Simulation summary

Within PBEsol, VMnAl2 (P4/mmm) (remark: doubtful) is found to have a mean Fermi velocity of 2.850 10⁵ m/s.
Within LDA (VWN), I (I4/mmm, tetragonal) (remark: doubtful) is found to have a mean Fermi velocity of 12.13 10⁵ m/s.
AgCuIn2 (P-6m2) was studied in HISS (remark: doubtful), where its mean Fermi velocity equals 12.12 10⁵ m/s.
ordered InAs0.5P0.5 (P4/mmm, tetragonal) (+0.75% shear, axes [001] and [110]) was studied in BEEF-vdW (remark: doubtful), where its mean Fermi velocity equals 6.064 10⁵ m/s.